First-principles data

formula  case  method  closest-contact distance between adsorbate H and surface Ga atoms not bonded to each other [Å]  largest C-H bond length change upon adsorption [Å]  maximum change in C–C bond length upon adsorption [Å]
C2H4 adsorbed on hydroxylated β-Ga2O3(010), with 5.8 terminal OH and 5.8 bridging OH per nm²  coverage 0.73 per nm², intact  r2SCAN+rVV10  2.66  0.004  0.003